Computed values

Formula  Case  Method  Remark  ΔE relative to the polar state [meV per 10-atom cell]
a CuInP2S6-type monolayer of AgGaP2S6  in a form with no polar shift, on the polar form's lattice  r2SCAN+rVV10  not checked against measurements; it has no polar well  0.0
CuYP2S6 monolayer with the CuInP2S6 prototype structure  antipolar ordering by rows (alternate rows reversed), polar-phase lattice  LDA  not checked against measurements  -75.3
a CuInP2S6-type monolayer of AgBiP2S6  in a form with no polar shift, on the polar form's lattice  PBEsol  not checked against measurements  9.3